| crystal | system | functional | remark | result |
|---|---|---|---|---|
| amorphous Si3N4 with 4.3 NH2 and 4.3 NH per nm² | reaction N-H* + HfCpCl3 → N-Hf(C5H5)Cl2* + HCl (HfCpCl3 = trichloro(cyclopentadienyl)hafnium), 1.16 nm² cell, gas at 10 Pa | transition-state theory on HSE06-D3(BJ)//r²SCAN+rVV10 | r2SCAN+rVV10 missed its lab check on sticking probabilities; its edge-sharing tetrahedra may be unusually reactive; one patch of a glass that a learned potential made; the adsorbed by-product has given its proton to another atom; the slab has a lower form | log10 of the reverse rate constant in s⁻¹ (250 °C) 10.8 |
| dried amorphous SiO2, with strained, exposed Si and 1.4 free OH per nm² | AsH3 adsorbed, 1.45 nm² cell, gas at 10 Pa | transition-state theory on HSE06-D3(BJ)//r²SCAN+rVV10 | not checked against measurements; one patch of a glass that a learned potential made; the slab has a lower form | log10 of the equilibrium fractional coverage by the intact molecule, ignoring reactions (250 °C) -7.0 |
| the reaction SiI3OC(CH3)(CHC(CH3)(O))* → SiI2OC(CH3)(CHC(CH3)(O))* + I* on Co/Si-terminated CoSi(100) | - | r²SCAN+rVV10//rev-vdW-DF2 | the same calculation in rev-vdW-DF2 missed its lab check; the slab's lower magnetic state isn't used | energy of the transition state relative to the gas-phase reactant -2.67 eV |
| dicobalt hexacarbonyl tert-butylacetylene adsorbed on hydroxylated bixbyite Y2O3(111), with 3.1 bridging OH per nm² | molecularly adsorbed at 0.52 per nm² | rev-vdW-DF2//r²SCAN+rVV10 | not checked against measurements | adsorption energy (negative if bound) -1.59 eV |
| amorphous In-Ga-Zn-O (In:Ga:Zn = 2:1:3) | 12 O atoms (those within 4 Å of the defect) at an O vacancy (charge +2; the missing O was bonded to 1 In, 1 Ga and 2 Zn; nearest metals Zn at 2.1 Å, Zn at 2.2 Å, In at 2.4 Å, Ga at 2.5 Å and In at 3.0 Å) | r2SCAN | not checked against measurements; a learned potential made the glass; without the cell's charged background, about 0.2 eV higher per unit of positive charge | mean initial-state O 1s binding-energy shift (relative to the same atoms without the defect) 0.29 eV |
| gas-phase reaction MoOF4 → MoOF3 + F | - | a collision-limit estimate on PBE0-D3(BJ) | not checked against measurements | log10 of an upper bound on the high-pressure rate constant in s⁻¹ (200 °C) -27.3; log10 of an upper bound on the high-pressure rate constant in s⁻¹ (300 °C) -19.3; log10 of an upper bound on the high-pressure rate constant in s⁻¹ (400 °C) -13.7 |
| Hf(NH₃)⁺ + F dissociation pathway of isolated HfF(NH₃)⁺ | - | ωB97M-V//ωB97X-D3(BJ) | not checked against measurements; spin-contaminated | dissociation energy at 0 K 6.52 eV |
| Si(001)-(2×1):H | reaction Cl(g) + H* → HCl(g) (abstraction by a radical) at a surface Ge atom next to Si, 2.36 nm² surface cell | HSE06-D3(BJ)//r²SCAN+rVV10 | r2SCAN+rVV10 missed its lab check on barriers; no saddle was found | overall barrier (largest rise from any state to a later one, desorption included) 0.26 eV |
| GaP | gallium–phosphorus divacancy, charge -1, spin 1/2, about Cs symmetry, nucleus: P with 4 Ga at 2.33 to 2.38 Å, 2.33 Å from the atom with the most spin, mean of 2 alike | DD-PBE0 on HSE06 geometries | this charge is never the stable one; the isotropic part lacks core polarization | isotropic ³¹P hyperfine coupling a 21.9 MHz; axial ³¹P hyperfine coupling b (A∥ = a + 2b) 9.47 MHz |
| isolated system of one neutral germanium atom and one neutral selenium atom | lowest state found, E(AB) − E(A) − E(B) | scalar-relativistic Hartree-Fock | not checked against measurements | interaction energy (0.25 Å apart) 11017.5 eV; interaction energy (0.3 Å apart) 7180.3 eV; interaction energy (0.35 Å apart) 4757.8 eV; interaction energy (0.4 Å apart) 3309.5 eV; interaction energy (0.45 Å apart) 2382.7 eV; interaction energy (0.5 Å apart) 1730.6 eV |
| Ca adatom on CaSi₂(11-20) (R-3m, Ca/Si termination) | lowest-energy displacement pattern found for the top atoms in the termination's own unit cell | PBEsol | not checked against measurements; its lowest form is Si vacancy plus Si adatom plus Ca adatom; may include the magnetism of the slab's underside; uses lower magnetic states in which it wasn't relaxed; this form of the face wouldn't be stable in equilibrium | effective formation energy (against the bulk, stoichiometric crystal at 300 °C) 0.56 eV |
| gaseous NiOF | name: fluorooxonickel | ωB97X-D3(BJ) | - | Ni-O distance 1.604 Å; Ni-F distance 1.735 Å; F-Ni-O angle 180 degrees |
| a 5-layer stack of BN in Ab Bc Cb Ac Cb stacking | sites lettered from the bottom, anions in capitals | optB86b-vdW | not checked against measurements | mean electrostatic potential at layer 2's atoms minus layer 1's (from the bottom) 161.1 mV; mean electrostatic potential at layer 3's atoms minus layer 2's (from the bottom) 1.1 mV; mean electrostatic potential at layer 4's atoms minus layer 3's (from the bottom) -139.6 mV; mean electrostatic potential at layer 5's atoms minus layer 4's (from the bottom) 112.5 mV |
| single gas-phase pair of neutral Cr atoms | lowest state found, E(AB) − E(A) − E(B) | scalar-relativistic ωB97M-V | not checked against measurements | interaction energy (1.8 Å apart) 0.106 eV |
| gaseous GeH3(NHtBu) | name: (tert-butylamino)germane | ωB97M-V//ωB97X-D3(BJ) | not checked against measurements | vertical ionization energy 8.57 eV; adiabatic ionization energy 7.98 eV |
| wurtzite AlN co-doped with Zn (16.7% of cation sites) and Si (16.7% of cation sites) | (0001)-oriented film at +1% biaxial strain, single Al₃₂Zn₈Si₈N₄₈ special quasirandom structure | r²SCAN+rVV10 | this method missed its lab check | electromechanical coupling kt² 5.6 % |